r2SCAN with HSE06 band edges run on Y2ZnO4 (yttrium zinc oxide) (space group C2/m), substitutional lithium impurity at the zinc site finished: no-phonon line energy for electron trapping by the defect in charge state 0 = 3.63 eV, E_rel (e⁻ capture at q = 0) = 1.30 eV, mean phonon energy of the q → q − 1 electron-capture transition with q = 0 = 52 meV, lower-bound estimate of the Huang–Rhys parameter S for electron trapping in charge state 0 = 24.8, configuration-coordinate crossing-point barrier for electron capture by the 0 charge state = 1.05 eV, luminescence peak if a centre of charge 0 captures an electron radiatively = 2.33 eV
r2SCAN with HSE06 band edges run on Ir3Si5 (iridium silicide) (space group P2_1/c), substitutional indium impurity at the silicon site, site 4e at 0.45 0.22 0.31 finished: (0/-) thermodynamic transition level above the valence band edge = 0.01 eV, (0/-) thermodynamic transition level below the conduction band edge = 1.49 eV
DFT-r2SCAN run on SrAuSi3 (strontium gold silicide) (space group I4mm), (0 0 1) surface plane, top layer half a plane of Sr, then Si finished: work function φ = 2.54 eV
r2SCAN with HSE06 band edges run on InAlN2 (indium aluminum nitride) (space group Pna2_1), missing aluminum atom (remark: further charges may be stable) finished: unpaired-electron count n_unp at a net charge of -3 = 0.00
r2SCAN with HSE06 band edges run on KTaS5 (space group P21/c), P on S's site, site 4e at 0.45 0.08 0.05 finished: unpaired-electron count n_unp at a net charge of +1 = 0.00, unpaired-electron count n_unp at a net charge of 0 = 1, unpaired-electron count n_unp at a net charge of -1 = 0.00
DFT-r2SCAN run on Y5Nb2O12 (yttrium niobium oxide) (space group C2/m), (1 1 -2) surface plane, top layer O, then NbO4, O and 2 Y, from the bulk band edges finished: conduction band minimum below the vacuum level = 2.83 eV
DFT-r2SCAN run on CaTi5O11 (calcium titanium oxide) (space group Pnma), (1 0 0) surface plane, top layer 2 O, then 2 Ti and 3 O finished: position of filled surface states above the valence band edge = 0.13 eV, mean tensile surface stress (τ11 + τ22)/2 = 1.1 N/m
DFT-r2SCAN run on La4Ga2O9 (space group P21/c), (010) surface, ending in 2 Ga over 2 O, half a plane of O, 2 O and 2 La finished: surface energy σ = 1.28 J/m^2
r2SCAN+rVV10 run on (1 0 1) USbTe surface (space group P4/nmm), top layer Te, then Sb finished: surface energy σ = 0.94 J/m^2
DFT-r2SCAN run on (1 0 0) melilite-type Ba2ZnGe2OS6 surface, top layer S, then Ba finished: surface energy σ = 0.56 J/m^2
r2SCAN with HSE06 band edges run on orthorhombic-II hafnium oxide, hafnium self-interstitial, in the growth that favours it most (remark: further charges may be stable) finished: defect formation energy at the valence band maximum (q = +4) = -4.22 eV, defect formation energy at the valence band maximum (q = +3) = -1.64 eV, defect formation energy at the valence band maximum (q = +2) = 1.29 eV
DFT-r2SCAN run on Ca3Au4 (space group R-3), (11-20) surface, ending in half a plane of Au over Ca finished: work function φ = 3.40 eV